Calculated properties

1. Ca₂KCsSb₂ [P4mm]: HSE06 hybrid DFT E_form -0.91 eV atom⁻¹
2. Ir₂SrSi₂ [I4/mmm]: WC E_form -0.88 eV atom⁻¹
3. NbNa₂CsO₄ [I4̄2m]: r2SCAN meta-GGA E_form -2.40 eV atom⁻¹
4. Zn₂Co₂Ce₃ [C2/m]: r2SCAN meta-GGA (remark: doubtful: it includes the strain energy of another functional's geometry) E_form -0.13 eV atom⁻¹
5. Y₂SrBaO₅ [P1̄], P-1 order with 0% unlike pairs: r2SCAN meta-GGA E_form -3.44 eV atom⁻¹
6. CoHf₆S₂ [P6̄2m]: HSE06 hybrid DFT (remark: doubtful: it includes the strain energy of another functional's geometry) E_form -0.63 eV atom⁻¹
7. Ga₂SSe₂ [Cc]: PET-OMat-S (machine-learned potential) E_form -0.61 eV atom⁻¹
8. CoNi₄La [Cmmm]: BLYP (remark: doubtful: it includes the strain energy of another functional's geometry) E_form -0.23 eV atom⁻¹ [measured: CoNi4La (CaCu5 type, P6/mmm): formation enthalpy -147.3 kJ/mol (298 K)]
9. WMoSrS₆ [C2/m]: PET-OMAD-S (machine-learned potential) E_form -0.86 eV atom⁻¹
10. YInS₂ [Cmme]: r2SCAN meta-GGA (remark: doubtful: it includes the strain energy of another functional's geometry) E_form -1.41 eV atom⁻¹
11. RhFeBaO₆ [P312]: DFT-LDA E_form -1.81 eV atom⁻¹
12. VTi₃N₂ [Imma]: DFT (PBEsol) E_form -1.39 eV atom⁻¹